DFT results

Task: estimate the RPBE//rev-vdW-DF2 result for the reaction CH3OH* → CH3* + OH* on Ru(0001) precovered with 1.3 cod per nm² (1.59 nm² cell, cod: 1,5-cyclooctadiene) (remark: the clean surface's cell may differ in width).
Answer: difference in gas-referenced transition-state energy between the covered and clean surfaces (covered − clean) -0.07 eV

Q: What does RPBE//rev-vdW-DF2 give for the reaction SiHCl3* → SiHCl2* + Cl* on Si-terminated MnP-type RhSi(011) (axes b < a < c) precovered with 3.8 PF3 per nm² (1.58 nm² cell) (remark: the clean surface's value is doubtful; it binds differently on the clean surface)?
A: The difference in gas-referenced transition-state energy between the covered and clean surfaces (covered − clean) is 1.98 eV.